Computed values

Q: What does r²SCAN+rVV10 give for Sb4As2Te3 (space group P-3m1)?
A: The density is 6.52 g/cm^3, the atomisation energy per atom is 2.79 eV per atom and the total DOS at the Fermi energy is 0.026 per eV per atom.

Q: What does r²SCAN+rVV10 give for Fe2Mn2O5 (space group Cmcm)?
A: The density is 5.56 g/cm^3, the energy relative to competing phases is 50 meV per atom, the atomisation energy per atom is 5.26 eV per atom and the total DOS at the Fermi energy is 0.08 per eV per atom.

Q: What does DFT-r2SCAN give for W3P (space group Pm-3n) (no spin)?
A: The density is 16.50 g/cm^3, the atomisation energy per atom is 6.58 eV per atom and the total DOS at the Fermi energy is 0.58 per eV per atom.

Q: What does r²SCAN+U give for NbMnBa2O6 (space group I4/mmm)?
A: The density is 6.39 g/cm^3 and the energy relative to competing phases is 1 meV per atom.

Experiment gives Mn2GeO4 (Pbam) a density of 5.68 g/cm³ (δ, Sr2PbO4 type, X-ray density).
Task: estimate the r²SCAN+U+rVV10 result for Mn2GeO4 (space group Pbam).
Answer: density 5.71 g/cm^3 and energy relative to competing phases -8 meV per atom

Q: What does DFT-r2SCAN give for PdBaAs2 (space group Cmcm)?
A: The density is 5.75 g/cm^3, the energy relative to competing phases is 10 meV per atom and the atomisation energy per atom is 3.88 eV per atom.

Task: estimate the r²SCAN+rVV10 result for Nd(OH)3·H2O (space group Pnma).
Answer: density 3.93 g/cm^3 and energy relative to competing phases 43 meV per atom

Task: estimate the DFT-PBEsol result for VK2H7 (space group P3m1).
Answer: density 1.57 g/cm^3

Task: estimate the r²SCAN+U result for FeNaAsO4 (space group P1).
Answer: density 3.70 g/cm^3

Q: What does DFT-r2SCAN give for MnCoS2 (space group Pmn21)?
A: The density is 3.79 g/cm^3, the energy relative to competing phases is 8 meV per atom and the atomisation energy per atom is 4.27 eV per atom.

Task: estimate the DFT-r2SCAN result for Ba3CrN3 (space group P63/m).
Answer: density 5.12 g/cm^3, energy relative to competing phases -44 meV per atom and atomisation energy per atom 4.36 eV per atom

Task: estimate the DFT-r2SCAN result for Ti2PoO6 (space group P-31m).
Answer: density 6.22 g/cm^3, energy relative to competing phases 3 meV per atom and atomisation energy per atom 5.75 eV per atom

Q: What does DFT-r2SCAN give for PdTl2F6 (space group Fm-3m)?
A: The density is 6.70 g/cm^3, the energy relative to competing phases is 23 meV per atom and the atomisation energy per atom is 3.30 eV per atom.

Q: What does r²SCAN+rVV10 give for MnPO3F (space group P-3m1)?
A: The density is 3.49 g/cm^3 and the atomisation energy per atom is 5.21 eV per atom.

Q: What does r²SCAN+D4 give for C4H6S6 (space group C2)?
A: The density is 1.57 g/cm^3 and the energy relative to competing phases is 156 meV per atom.

Q: What does r²SCAN+U give for Fe4P3O15H3 (space group C2/c)?
A: The density is 3.50 g/cm^3 and the energy relative to competing phases is -16 meV per atom.

Task: estimate the DFT-r2SCAN result for CuMn3Si4 (space group R3).
Answer: density 6.12 g/cm^3, energy relative to competing phases 69 meV per atom, atomisation energy per atom 4.22 eV per atom and total DOS at the Fermi energy 0.23 per eV per atom

Measurements on V3Ga (Pm-3n) find a density of 6.6 g/cm³ (A15 (Cr3Si type)).
Task: estimate the DFT-PBEsol result for A15 vanadium-gallium (space group Pm-3n).
Answer: density 7.02 g/cm^3 and total DOS at the Fermi energy 2.04 per eV per atom

Task: estimate the DFT-r2SCAN result for NaKSiO3 (space group C2/m).
Answer: density 2.44 g/cm^3, energy relative to competing phases 75 meV per atom and atomisation energy per atom 4.99 eV per atom

Q: What does DFT-r2SCAN give for TiGeSb (space group P4/nmm)?
A: The density is 7.13 g/cm^3, the energy relative to competing phases is -3 meV per atom, the atomisation energy per atom is 4.15 eV per atom and the total DOS at the Fermi energy is 0.41 per eV per atom.

Task: estimate the DFT-PBEsol result for Si6C8N3F15 (space group P3).
Answer: density 2.14 g/cm^3

Q: What does DFT-r2SCAN give for Sn2GaBa (space group P4/nmm)?
A: The density is 5.86 g/cm^3, the atomisation energy per atom is 3.26 eV per atom and the total DOS at the Fermi energy is 0.39 per eV per atom.

Experimentally, AgI (phase not stated) has a density of 5.68 g/cm³ (298 K) and a cohesive energy of 108.5 kcal/mol (298 K).
Task: estimate the r²SCAN+rVV10 result for tetragonal AgI (space group P4/nmm).
Answer: density 6.27 g/cm^3 and atomisation energy per atom 2.58 eV per atom

Q: What does DFT-r2SCAN give for Cu2CsSe3 (space group Cmcm)?
A: The density is 5.13 g/cm^3, the energy relative to competing phases is 133 meV per atom, the atomisation energy per atom is 3.12 eV per atom and the total DOS at the Fermi energy is 0.90 per eV per atom.